* a-In–Ga–Zn–O with cation ratio In:Ga:Zn = 1:4:1, O atom (bonded to 1 In and 3 Ga; 3.99 Å from the defect) at interstitial H (charge -1; as a hydroxyl; nearest metals Zn at 2.4 Å, Ga at 2.5 Å, Zn at 2.6 Å, Ga at 2.6 Å and In at 3.1 Å): r2SCAN (remark: not checked against measurements; a learned potential made the glass; metals trap two of the electrons, and in HSE06 such forms are almost never as stable as charge +1; includes a lasting rearrangement of the glass; without the cell's charged background, about 0.2 eV higher per unit of positive charge; with the core hole its sign may differ) initial-state contribution to the O 1s binding energy shift from the average over O atoms in the defect-free film -0.16 eV, O 1s binding energy shift in the initial-state approximation, relative to the same atom without the defect 0.07 eV
* a-In–Ga–Zn–O with cation ratio In:Ga:Zn = 3:2:1, O atom (bonded to 2 Ga and 1 Zn; 2.72 Å from the defect) at an O vacancy (charge 0; the missing O was bonded to 1 Ga and 3 Zn; nearest metals Zn at 1.6 Å, Ga at 1.7 Å, Zn at 2.3 Å, Zn at 2.5 Å and In at 3.2 Å): r2SCAN (remark: not checked against measurements; a learned potential made the glass; with the core hole its sign may differ) initial-state contribution to the O 1s binding energy shift from the average over O atoms in the defect-free film 0.28 eV, O 1s binding energy shift in the initial-state approximation, relative to the same atom without the defect -0.01 eV
* Ga₂O₃ in the amorphous phase, O atom (bonded to 3 Ga; 3.22 Å from the defect) at an O vacancy (charge +2; the missing O was bonded to 3 Ga; nearest metals Ga at 1.9 Å, Ga at 2.2 Å, Ga at 2.9 Å, Ga at 3.0 Å and Ga at 3.2 Å): r2SCAN (remark: not checked against measurements; a learned potential made the glass; includes a lasting rearrangement of the glass; without the cell's charged background, about 0.2 eV higher per unit of positive charge; with the core hole its sign may differ) initial-state contribution to the O 1s binding energy shift from the average over O atoms in the defect-free film 0.84 eV, O 1s binding energy shift in the initial-state approximation, relative to the same atom without the defect 0.12 eV
* amorphous In-Zn oxide (In:Zn = 5:1), O atom (bonded to 4 In; to 3 In without the defect; 3.06 Å from the defect) at an O vacancy (charge +2; the missing O was bonded to 4 In; nearest metals In at 1.8 Å, In at 2.4 Å, In at 2.9 Å, In at 3.0 Å and Zn at 3.2 Å): r2SCAN (remark: not checked against measurements; a learned potential made the glass; without the cell's charged background, about 0.2 eV higher per unit of positive charge; with the core hole its sign may differ) initial-state contribution to the O 1s binding energy shift from the average over O atoms in the defect-free film 0.06 eV, O 1s binding energy shift in the initial-state approximation, relative to the same atom without the defect 0.41 eV
* amorphous In-Ga oxide (In:Ga = 3:1), O atom (bonded to 3 In and 1 Ga; 2.77 Å from the defect) at an O vacancy holding one H (charge -1; as H on metal; the missing O was bonded to 3 In and 1 Ga; nearest metals In at 2.1 Å, In at 2.2 Å, Ga at 2.5 Å, In at 2.7 Å and In at 3.6 Å): r2SCAN (remark: not checked against measurements; a learned potential made the glass; it may ionize in a larger cell; metals trap two of the electrons, and in HSE06 such forms are almost never as stable as charge +1; without the cell's charged background, about 0.2 eV higher per unit of positive charge; with the core hole its sign may differ) initial-state contribution to the O 1s binding energy shift from the average over O atoms in the defect-free film 0.11 eV, O 1s binding energy shift in the initial-state approximation, relative to the same atom without the defect 0.03 eV
* indium gallium oxide (amorphous, 1 In per 2 Ga), O atom (bonded to 2 In and 2 Ga; to 1 In and 2 Ga without the defect; 2.49 Å from the defect) at an O vacancy (charge 0; the missing O was bonded to 3 Ga; nearest metals Ga at 1.4 Å, Ga at 1.6 Å, Ga at 2.3 Å, In at 3.2 Å and In at 3.7 Å): r2SCAN (remark: not checked against measurements; a learned potential made the glass; includes a lasting rearrangement of the glass; with the core hole its sign may differ) initial-state contribution to the O 1s binding energy shift from the average over O atoms in the defect-free film 0.30 eV, O 1s binding energy shift in the initial-state approximation, relative to the same atom without the defect 0.13 eV
* indium gallium oxide (amorphous, 1 In per 1 Ga), O atom (bonded to 1 In and 3 Ga; 2.56 Å from the defect) at an O vacancy holding one H (charge -1; as H on metal; the missing O was bonded to 1 In and 2 Ga; nearest metals Ga at 1.6 Å, Ga at 1.6 Å, In at 2.3 Å, In at 3.4 Å and Ga at 3.6 Å): r2SCAN (remark: not checked against measurements; a learned potential made the glass; metals trap two of the electrons, and in HSE06 such forms are almost never as stable as charge +1; without the cell's charged background, about 0.2 eV higher per unit of positive charge; with the core hole its sign may differ) initial-state contribution to the O 1s binding energy shift from the average over O atoms in the defect-free film 0.20 eV, O 1s binding energy shift in the initial-state approximation, relative to the same atom without the defect -0.07 eV
* amorphous In-Zn oxide (In:Zn = 1:2), O atom (neighbours Zn at 1.94 Å (which has 4 O), Zn at 1.96 Å (3 O), In at 2.26 Å (5 O), In at 2.32 Å (6 O); 2.61 Å from the defect) at an O vacancy holding one H (charge +1; as H on metal; the missing O was bonded to 4 Zn; nearest metals Zn at 1.9 Å, Zn at 1.9 Å, Zn at 2.0 Å, Zn at 2.5 Å and Zn at 3.5 Å): r2SCAN (remark: not checked against measurements; a learned potential made the glass; without the cell's charged background, about 0.2 eV higher per unit of positive charge; with the core hole its sign may differ) initial-state contribution to the O 1s binding energy shift from the average over O atoms in the defect-free film 0.21 eV, O 1s binding energy shift in the initial-state approximation, relative to the same atom without the defect 0.17 eV
* amorphous In-Ga oxide (In:Ga = 2:1), O atom (bonded to 2 In and 2 Ga; to 1 In and 2 Ga without the defect; 2.36 Å from the defect) at an O vacancy holding one H (charge -1; as H on metal; the missing O was bonded to 3 In and 1 Ga; nearest metals In at 1.9 Å, Ga at 2.1 Å, In at 2.1 Å, In at 2.6 Å and In at 3.3 Å): r2SCAN (remark: not checked against measurements; a learned potential made the glass; the structure isn't a minimum in HSE06; it may ionize in a larger cell; metals trap two of the electrons, and in HSE06 such forms are almost never as stable as charge +1; without the cell's charged background, about 0.2 eV higher per unit of positive charge; with the core hole its sign may differ) initial-state contribution to the O 1s binding energy shift from the average over O atoms in the defect-free film 0.05 eV, O 1s binding energy shift in the initial-state approximation, relative to the same atom without the defect -0.10 eV